Computed values

| Crystal | Symmetry | System | Theory | Isomer shift against Ir metal (Ir) [mm/s] |
|---|---|---|---|---|
| CoIrS4 | #14 | 193Ir nuclear gamma resonance (NGR) spectrum | r2SCAN | -0.73 |
| Al4CoIrNi2 | #166 | 193Ir nuclear gamma resonance (NGR) spectrum | r2SCAN | 0.32 |
| Y3Mg2RhIr2In | Amm2 | 193Ir Mössbauer spectrum | r2SCAN | 1.97 |
| Ga3IrSr2 | #194 | 193Ir nuclear gamma resonance (NGR) spectrum | r2SCAN | 0.00 |
| IrNi2Pt | #123 | 193Ir nuclear gamma resonance (NGR) spectrum | r2SCAN | 0.59 |
| FrIrTeO6 | Imma | 193Ir Mössbauer spectrum | r2SCAN | -0.22 |
| Ca2Ir2Sn | C2/c | 193Ir Mössbauer spectrum | r2SCAN | 1.39 |
| InIr2La5 | #140 | 193Ir nuclear gamma resonance (NGR) spectrum | r2SCAN | 2.63 |
| InIrO4 | #13 | 193Ir nuclear gamma resonance (NGR) spectrum | r2SCAN | -0.24 |
| IrMnRh2 | #139 | 193Ir nuclear gamma resonance (NGR) spectrum | r2SCAN | 0.65 |
| Tm5Ir2 | C2/c | 193Ir Mössbauer spectrum | r2SCAN | 2.81 |
| CoGa4Ir2La | #166 | 193Ir nuclear gamma resonance (NGR) spectrum | r2SCAN | 0.04 |
| Ge2IrLa3Sn3 | #189 | 193Ir nuclear gamma resonance (NGR) spectrum | r2SCAN | -0.29 |
| IrNb4Ti4 | #139 | 193Ir nuclear gamma resonance (NGR) spectrum | r2SCAN | 1.50 |
| AlIr2Li2Mg3 | #115 | 193Ir nuclear gamma resonance (NGR) spectrum | r2SCAN | 1.12 |
| InIr4La | #216 | 193Ir nuclear gamma resonance (NGR) spectrum | r2SCAN | 0.57 |
| Al3IrTi | #221 | 193Ir nuclear gamma resonance (NGR) spectrum | r2SCAN | 0.42 |
| ZrTi2NiIr2Al3 | Amm2 | 193Ir Mössbauer spectrum | r2SCAN | 1.50 |
| HfIrPt2 | #123 | 193Ir nuclear gamma resonance (NGR) spectrum | r2SCAN | -0.09 |
| IrPdV2 | #123 | 193Ir nuclear gamma resonance (NGR) spectrum | r2SCAN | 1.44 |
| Br6IIr | #12 | 193Ir nuclear gamma resonance (NGR) spectrum | r2SCAN+rVV10 | -1.17 |
| BaIrAuBi2 | P21/m | 193Ir Mössbauer spectrum | r2SCAN+rVV10 | -0.18 |
| SrIrPdSn2 | P4/nmm | 193Ir Mössbauer spectrum | r2SCAN | 0.28 |
| Ba2InIr2 | #15 | 193Ir nuclear gamma resonance (NGR) spectrum | r2SCAN | 1.51 |